r²SCAN-D4//PBE0-D3(BJ) gives gaseous NbBr5 (10 Pa mixed with 100 Pa of N2) (remark: not checked against measurements) a log10 of the equilibrium fraction of formula units that are monomers (100 °C) of 0.0, a log10 of the equilibrium fraction of formula units that are monomers (200 °C) of 0.0, a log10 of the equilibrium fraction of formula units that are monomers (300 °C) of 0.0 and a log10 of the equilibrium fraction of formula units that are monomers (400 °C) of 0.0. ωB97M-V/C-PCM//B3LYP-D4 gives the oxidation of the Ge–H bond in the Ge cluster model GeH(GeH3)F-H by peracetic acid in aqueous solution (3 additional explicit water molecules, 1 M etchant, single-step oxidation, alternative to the lowest pathway found) (remark: this method missed its lab check; probably too high, as this functional overestimates saddles with a long O-O bond; ωB97M-V's barriers for Ge and SiGe are far above those from measured etch rates) a Gibbs energy barrier at 25 °C (largest rise from the reactants or any minimum reached first) of 151.6 kJ/mol.